{"compound": "(11-20)-oriented rhombohedral Ge2Si7C surface", "space_group": "R3m, #160", "system": "film 7.5 angstroms in thickness", "method": "PET-OMAD-S (machine-learned potential)", "surface energy σ [J/m^2]": 1.1}
{"compound": "PbTi3O7", "space_group": "P21/m", "system": "Sb substituting for Ti (site 3 of 3), 1 in 12", "method": "r²SCAN", "total spin magnetic moment of the cell [Bohr magnetons]": 1, "maximum atom-resolved spin moment [Bohr magnetons]": 0.128}
{"compound": "tetragonal Co2AgZn9", "space_group": "P4/mmm, #123", "system": "neutral Ag_Co defect, periodic cell with 48 atoms", "method": "r²SCAN", "density of states within about 0.4 eV of the Fermi energy [states/eV per atom]": 0.393}
{"compound": "CaPd2NiGa4", "space_group": "R-3m", "method": "PBEsol", "incompressibility [GPa]": 87}
{"compound": "(1 1 0)-oriented monoclinic SrAg3Ga2 surface", "space_group": "C2/m, #12", "system": "film 8.2 angstroms in thickness", "method": "mTASK", "work function [eV]": 2.7}
{"compound": "La2LuScO6", "space_group": "P3m1", "system": "(11-20) surface, 5.6 Å film", "method": "SOGGA", "remark": "doubtful: it includes the strain energy of another functional's geometry", "surface energy σ [J/m^2]": 1.2}
{"compound": "orthorhombic barium zinc oxide (BaZnO2)", "space_group": "Pnma, #62", "system": "N_O defect (3-fold site), substitution level 1/16", "method": "PBEsol", "total spin magnetic moment of the cell [Bohr magnetons]": 1, "maximum atom-resolved spin moment [Bohr magnetons]": 0.474}
{"compound": "tetragonal W5Mo4", "space_group": "I4/mmm, #139", "method": "r²SCAN", "V/N [Å3/atom]": 16}
{"compound": "monoclinic Pb4SSeTe2", "space_group": "Cm, #8", "method": "vdW-DF3-opt1", "remark": "doubtful", "electron effective mass m* [m_0]": 0.12}
{"compound": "tetragonal magnesium dicarbide (MgC2)", "space_group": "P4_2/mnm, #136", "system": "Ru_Mg defect, substitution level 1/16", "method": "PET-OMat-S (machine-learned potential)", "substitution energy E_sub [eV]": 2.4}
{"compound": "orthorhombic In3GaP4", "space_group": "I2_12_12_1, #24", "system": "neutral Va_In defect (site 2 of 3), periodic cell with 32 atoms", "method": "r²SCAN", "remark": "doubtful: the moment doesn't fit the electron count, so bands are partly filled on this k-mesh", "total spin magnetic moment of the cell [Bohr magnetons]": 0.847, "maximum atom-resolved spin moment [Bohr magnetons]": 0.123}
{"compound": "(0 0 1)-oriented orthorhombic Ru3Rh2CoAl6 surface", "space_group": "Immm, #71", "system": "film 6.3 angstroms in thickness", "method": "PBEsol", "work function [eV]": 4.8}
{"compound": "tetragonal Zr2Co2Al", "space_group": "P4/mbm, #127", "system": "neutral Co_Al defect, periodic cell with 30 atoms", "method": "PBEsol+DMFT", "max. long-lived d moment (PM state) [Bohr magnetons]": 0.699, "maximum short-time (τ = 0) d-shell moment [Bohr magnetons]": 1.580}
{"compound": "(1 1 0)-oriented cubic TiV2Ru surface", "space_group": "F-43m, #216", "system": "film 10.6 angstroms in thickness", "method": "r²SCAN+SOC", "density of states within about 0.2 eV of the Fermi energy [states/eV per atom]": 1.140}
{"compound": "monoclinic Ta5Ti3C8", "space_group": "C2/m, #12", "system": "neutral Va_C defect (site 3 of 3), periodic cell with 32 atoms", "method": "PBEsol", "density of states within about 0.4 eV of the Fermi energy [states/eV per atom]": 0.302}
{"compound": "(11-20)-oriented rhombohedral CuSiAsS surface", "space_group": "R3m, #160", "system": "film 3.8 angstroms in thickness", "method": "r²SCAN", "IP [eV]": 5.5}